With DFT (PBE), we obtain for Au<sub>Ge</sub> (next to 1 Se and 5 Te) in Sn<sub>4</sub>Ge<sub>2</sub>Se<sub>3</sub>Te<sub>3</sub> (Pm) (1 out of 4) (remark: doubtful: it includes the strain energy of another functional's geometry) an energy of substitution of 0.5 eV.

With DFT (PBEsol), we obtain for Si<sub>Ga</sub> (site 2 of 2) in In<sub>2</sub>Ga<sub>2</sub>AlSb<sub>5</sub> (C2) (1 out of 6) an energy of substitution of 1.3 eV.

With DFT (PBEsol), we obtain for S<sub>N</sub> in Zr<sub>2</sub>CN (Pmmm) (in-plane biaxial strain of +3%, (100) orientation (pseudocubic {110}), 1-in-8 substitution) an energy of substitution of 1.0 eV.

With r2SCAN meta-GGA, we obtain for As<sub>S</sub> in Zn<sub>2</sub>SeS (P-4m2) (1 out of 8) (remark: doubtful) an energy of substitution of 2.5 eV.

Calculations on Se<sub>Te</sub> in MoReS<sub>3</sub>Te (P3m1) (1 out of 4) with PET-OMat-S (machine-learned potential) (remark: doubtful: it includes the strain energy of another functional's geometry) yield an energy of substitution of -0.7 eV.

Calculations on P<sub>S</sub> (site 2 of 3) in TiSn<sub>3</sub>S<sub>4</sub>Se<sub>4</sub> (Cm) (1 out of 8) with PET-MAD-S 1.6 (machine-learned potential) yield an energy of substitution of 2.5 eV.

With r2SCAN meta-GGA, we obtain for I<sub>Te</sub> (next to 3 Cd and 1 Mn) in Cd<sub>3</sub>MnTe<sub>4</sub> (Pmm2) (1 out of 16) an energy of substitution of 1.1 eV.

With PET-MAD-S 1.6 (machine-learned potential), we obtain for Zn substituting for In in YSc2InN4 (I-4m2) (1 in 4) an energy of substitution of 0.7 eV.

With MACE-MPA-0 (machine-learned potential), we obtain for O<sub>N</sub> (site 1 of 5) in YSc<sub>2</sub>In<sub>2</sub>N<sub>5</sub> (Imm2) (1 out of 15) an energy of substitution of -3.3 eV.

Calculations on Pt substituting for Pd in Pd (Fm-3m) (1 in 27) with DFT (PBEsol) (remark: doubtful: it includes the strain energy of another functional's geometry) yield an energy of substitution of -0.1 eV.

Calculations on Mo substituting for W (next to 6 Se) in W2Se3Te (P3m1) (1 in 8) with r2SCAN+rVV10 (remark: doubtful: it includes the strain energy of another functional's geometry) yield an energy of substitution of -0.5 eV.

With r2SCAN meta-GGA, we obtain for H<sub>N</sub> in TaNbN<sub>2</sub> (P-6) (1 out of 18) an energy of substitution of 3.7 eV.

With MACE-MPA-0 (machine-learned potential), we obtain for Te<sub>Sb</sub> in Ga<sub>4</sub>PAs<sub>2</sub>Sb (R3m) (1 out of 4) an energy of substitution of -0.4 eV.

Calculations on Mg<sub>Na</sub> in NaLiTa<sub>2</sub>O<sub>6</sub> (R3) (1 out of 4) with DFT (PBE) (remark: doubtful) yield an energy of substitution of 0.1 eV.

Calculations on Bi<sub>Hf</sub> in HfZrN<sub>2</sub> (P-3m1) (1 out of 8) with PET-MAD-S 1.6 (machine-learned potential) yield an energy of substitution of 7.1 eV.

Calculations on In<sub>Ta</sub> (site 1 of 2) in TaN (P6<sub>3</sub>/mmc) (1 out of 16) with DFT (PBE) yield an energy of substitution of 4.8 eV.

Calculations on Br<sub>Se</sub> in Cu<sub>4</sub>OSe (P-43m) (1 out of 4) with r2SCAN+SOC yield an energy of substitution of 2.2 eV.

Calculations on N<sub>S</sub> in WSTe (P-6m2) (1 out of 8) with SevenNet-l3i5 (machine-learned potential) (remark: doubtful: it includes the strain energy of another functional's geometry) yield an energy of substitution of 2.5 eV.

Calculations on Cl<sub>Se</sub> in beta-AuSe (1 out of 18) with PBE+D3 (remark: doubtful: it includes the strain energy of another functional's geometry) yield an energy of substitution of 0.3 eV.

With MACE-MPA-0+D3(BJ) (machine-learned potential), we obtain for Br<sub>Se</sub> in gray Se (1 out of 27) an energy of substitution of -0.2 eV.

With PET-OMat-S (machine-learned potential), we obtain for Mo<sub>W</sub> in WTiSi<sub>2</sub> (P-6m2) (1 out of 9) an energy of substitution of -0.4 eV.

With DFT (PBE), we obtain for Ga<sub>Sn</sub> (next to 6 Se) in a sheet of Sn<sub>2</sub>Se<sub>3</sub>S (1 out of 12) an energy of substitution of 0.7 eV.

Calculations on Ag<sub>Cu</sub> in fcc Cu (1 out of 27) with r2SCAN meta-GGA (remark: doubtful: it includes the strain energy of another functional's geometry) yield an energy of substitution of 0.5 eV.

With DFT (PBE), we obtain for Si substituting for Al (site 1 of 2) in ScAlN2 (Cm) (1 in 9) an energy of substitution of 1.0 eV.

Calculations on Pb<sub>Al</sub> (next to 10 Al and 2 Mo) in MoAl<sub>5</sub> (C2/c) (1 out of 30) with DFT (PBE) yield an energy of substitution of 2.5 eV.

Calculations on C<sub>P</sub> (site 1 of 2) in In<sub>2</sub>AsP (P-4m2) (1 out of 6) with DFT (PBEsol) yield an energy of substitution of 3.3 eV.

Calculations on Ba<sub>Cs</sub> in CsOs<sub>2</sub>O<sub>6</sub> (I4<sub>1</sub>/amd) (1 out of 4) with PET-MAD-S 1.6 (machine-learned potential) yield an energy of substitution of -2.5 eV.

With MACE-MPA-0 (machine-learned potential), we obtain for Ti substituting for Zr in SiZrO4 (I-4m2) (under -3.6% of biaxial strain in the (001) plane (on the ordered crystal's own axes), 1 in 5) an energy of substitution of -0.1 eV.

Calculations on Sc<sub>Ti</sub> in α-Ti (1 out of 36) with PBE+rVV10L (remark: doubtful: it includes the strain energy of another functional's geometry) yield an energy of substitution of 0.2 eV.

Calculations on Ti<sub>Cr</sub> in C15 NbCr<sub>2</sub> (1 out of 16) with DFT-LDA (remark: doubtful: it includes the strain energy of another functional's geometry) yield an energy of substitution of -0.2 eV.

Calculations on Bi substituting for Se in HfSeTe (P3m1) (1 in 9) with DFT-LDA (remark: doubtful: it includes the strain energy of another functional's geometry) yield an energy of substitution of 2.4 eV.

With DFT (PBE), we obtain for Si substituting for Al in In2AlN3 (P3m1) (1 in 4) (remark: doubtful: it includes the strain energy of another functional's geometry) an energy of substitution of 1.5 eV.